Calculated properties

calcium germanide (Ca₅Ge₃) (I4/mcm, tetragonal), (101)-oriented surface, terminated by a half-occupied layer of Ca, with Ca and Ge beneath / r²SCAN / isotropic surface stress f (tensile positive): 0.6 N/m
manganese indium oxide (MnInO₃) (P6₃cm, hexagonal), (101̄0)-oriented surface, O-terminated, with MnInO, O and MnInO₃ beneath / r2SCAN+U / isotropic surface stress f (tensile positive): 0.8 N/m
A15 V3Au (Pm-3n), (110) surface, ending in half a plane of Au over V / r²SCAN / isotropic surface stress f (tensile positive): 1.7 N/m
iron aluminum silicide (Fe₃Al₂Si₃) (P1̄, triclinic), (101̄)-oriented surface, FeAl-terminated, with Si beneath / r²SCAN / isotropic surface stress f (tensile positive): 1.9 N/m
Y₃Rh₃Ga₈ intermetallic (Immm, orthorhombic), (001)-oriented surface, YGa₂-terminated, with 2 Ga beneath / r²SCAN / isotropic surface stress f (tensile positive): 1.5 N/m
CaPdIn₄ intermetallic (Cmcm, orthorhombic), (100)-oriented surface, CaPdIn₄-terminated, with CaPdIn₄ beneath / r²SCAN / isotropic surface stress f (tensile positive): 1.2 N/m
RhIr₃ intermetallic (I4/mmm, tetragonal), (101)-oriented surface, terminated by a half-occupied layer of Rh, with Ir beneath / r²SCAN / isotropic surface stress f (tensile positive): 3.3 N/m
rock-salt YSe (110) surface (Fm3̄m, cubic), terminated by a half-occupied layer of YSe, with YSe beneath / r²SCAN / isotropic surface stress f (tensile positive): 1.0 N/m
Pt₃In₇ intermetallic (Im3̄m, cubic), (111)-oriented surface, In-terminated, with Pt₃In₃ beneath / r²SCAN / isotropic surface stress f (tensile positive): 0.1 N/m
TaNb₁₁ intermetallic (Immm, orthorhombic), (011)-oriented surface, terminated by a half-occupied layer of Nb, with Nb, Nb, Nb, Nb, Nb and Ta beneath / r²SCAN / isotropic surface stress f (tensile positive): 1.6 N/m
Ta4Rh5 (I4/mmm), (100) surface, ending in half a plane of Ta2Rh over 2 Rh / r²SCAN / isotropic surface stress f (tensile positive): 3.2 N/m
Ca3Zn (Cmcm), (010) surface, ending in Ca over 2 Ca / r²SCAN / isotropic surface stress f (tensile positive): 0.0 N/m
yttrium manganese germanide (YMn₆Ge₆) (P6/mmm, hexagonal), (0001)-oriented surface, terminated by a half-occupied layer of Ge, with Ge beneath / r²SCAN / isotropic surface stress f (tensile positive): 1.0 N/m
wurtzite InAs (213̄0) surface (P6₃mc, hexagonal), InAs-terminated, with InAs beneath / r2SCAN+rVV10 / isotropic surface stress f (tensile positive): 0.4 N/m
In₂CuPSe₂ (001) surface (I4̄m2, tetragonal), terminated by a half-occupied layer of Cu, with Se beneath / r2SCAN+rVV10 / isotropic surface stress f (tensile positive): 0.2 N/m
Al₂CuO₄ spinel (111) surface, terminated by a half-occupied layer of Al, with Cu beneath / r²SCAN / isotropic surface stress f (tensile positive): 0.7 N/m
neptunium hydride (NpH₂) (Fm3̄m, cubic), (100)-oriented surface, terminated by a half-occupied layer of H, with Np beneath / r²SCAN / isotropic surface stress f (tensile positive): 2.6 N/m
Ag₅PO₄Te (101) surface (P4/nmm, tetragonal), terminated by 2 O, with O beneath / r²SCAN / isotropic surface stress f (tensile positive): 0.3 N/m
Ni2GeSi (P21/m), (001) surface, ending in Ge over Ni / r²SCAN / isotropic surface stress f (tensile positive): 1.3 N/m
HgCd5O6 (C2/m), (10-1) surface, ending in HgCd5O6 over HgCd5O6 / r²SCAN / isotropic surface stress f (tensile positive): 2.6 N/m
B2 PbTe (221) surface, terminated by a half-occupied layer of Pb, with Te beneath / r2SCAN+rVV10 / isotropic surface stress f (tensile positive): -0.2 N/m
rock-salt YSb (111) surface, terminated by a half-occupied layer of Y, with Sb beneath / r2SCAN+rVV10 / isotropic surface stress f (tensile positive): -0.7 N/m
Ni₆Nb₇ mu phase (011̄2) surface, NbNi₂-terminated, with Nb beneath / r²SCAN / isotropic surface stress f (tensile positive): 2.0 N/m
ordered Cd₀.₅Zn₀.₅S (001) surface (P4̄m2, tetragonal), terminated by a half-occupied layer of Cd, with S beneath / r²SCAN / isotropic surface stress f (tensile positive): -0.2 N/m
Y₆Mg₅Zn intermetallic (Cmmm, orthorhombic), (100)-oriented surface, Y₆Mg₅Zn-terminated, with Y₆Mg₅Zn beneath / r²SCAN / isotropic surface stress f (tensile positive): 0.4 N/m
hafnium titanium nitride (HfTiN) (Cmmm, orthorhombic), (010)-oriented surface, Hf-terminated, with Ti₂N₂ beneath / r²SCAN / isotropic surface stress f (tensile positive): 2.0 N/m
LiClO₄·3H₂O (101̄0) surface (P6₃mc, hexagonal), terminated by a half-occupied layer of Li, with 2 H beneath / r2SCAN+rVV10 / isotropic surface stress f (tensile positive): 0.0 N/m
chromium titanium telluride (Cr₂TiTe₄) (C2/m, monoclinic), (201̄)-oriented surface, Te-terminated, with Cr beneath / r2SCAN+rVV10 / isotropic surface stress f (tensile positive): 0.8 N/m
CoV₂O₁₀P₂ (010) surface (P2₁/c, monoclinic), terminated by a half-occupied layer of O, with V beneath / r2SCAN+U / isotropic surface stress f (tensile positive): 1.4 N/m
Hf5AlSn2 (I4/mcm), (101) surface, ending in Hf over Sn / r²SCAN / isotropic surface stress f (tensile positive): 1.4 N/m
V8GaC4 (C2/m), (114) surface, ending in V8GaC4 over V8GaC4 / r²SCAN / isotropic surface stress f (tensile positive): 0.9 N/m
inverse spinel SnZn₂O₄ (110) surface (Imma, orthorhombic), terminated by a half-occupied layer of Zn, with ZnSnO₄ beneath / r²SCAN / isotropic surface stress f (tensile positive): 0.7 N/m